Task: estimate the hybrid DFT (HSE06) result for intermetallic Nb₅Cr₄Fe (space group P4/mmm).
Answer: N(E) within ~0.2 eV of EF 0.746 states/eV per atom, spin polarization ratio near the Fermi energy -42.29 % and maximum atom-resolved spin moment 2.403 μ_B

Task: estimate the DFT (r2SCAN) result for the (110) intermetallic Ir₃CuAl₄ surface (space group P4/mmm) (6.3 Å film).
Answer: N(E) within ~0.2 eV of EF 0.461 states/eV per atom

Q: What does r2SCAN+rVV10 give for the (101̄0) intermetallic Y₃IrNi₂Al₃ surface (space group P6̄2m) (18.1 Å film)?
A: The N(E) within ~0.2 eV of EF is 0.820 states/eV per atom.

Task: estimate the DFT-PBEsol result for the (101̄0) intermetallic Y₃ZnAl₂ surface (space group P3̄m1) (4.4 Å film).
Answer: N(E) within ~0.2 eV of EF 0.889 states/eV per atom

Q: What does PBEsol+SOC give for the (100) intermetallic Ir₂CoZn surface (space group I4̄m2) (3.7 Å film)?
A: The N(E) within ~0.2 eV of EF is 0.949 states/eV per atom, the maximum atom-resolved spin moment is 1.316 μ_B and the max. abs. orbital moment on a single atom is 0.089 μ_B.

Q: What does r2SCAN-L give for the (100) intermetallic BaIrPtGa₂ surface (space group P4/nmm) (6.6 Å film) (remark: doubtful)?
A: The N(E) within ~0.2 eV of EF is 0.458 states/eV per atom.

Task: estimate the WC result for the (0001) intermetallic Ta₂Mo₃ surface (space group R3̄m) (18.5 Å film).
Answer: N(E) within ~0.2 eV of EF 0.733 states/eV per atom

Q: What does DFT-PBEsol give for Hf₄CN₃ (space group P4/mmm)?
A: The N(E) within ~0.2 eV of EF is 0.266 states/eV per atom, the modulus of rigidity (Hill average) is 180.9 GPa, the polycrystalline Young's modulus (Hill) is 445.1 GPa, the elastic stiffness coefficient c11 is 507.7 GPa, the elastic stiffness coefficient c12 is 204.2 GPa and the elastic stiffness coefficient c13 is 110.3 GPa.